Simulation summary

Formula; Case; Functional; Shortest adsorbate-surface Ir-Ir bond length [angstrom]; Shortest C-Ir distance (adsorbate C, surface Ir) [angstrom]; Shortest O-Ir distance (adsorbate O, surface Ir) [angstrom]; r_max(Ir–C), adsorbate-internal bonds [angstrom]; r_max(C–O), adsorbate-internal bonds [angstrom]; Longest C–C bond in the adsorbed species [angstrom]
Ir(hfac)(CO)2 adsorbed on Ir(211) precovered with 5.5 H per nm²; 1.82 nm² cell, hfac: hexafluoroacetylacetonate; rev-vdW-DF2; 2.67; 2.02; 2.05; 2.09; 1.33; 1.56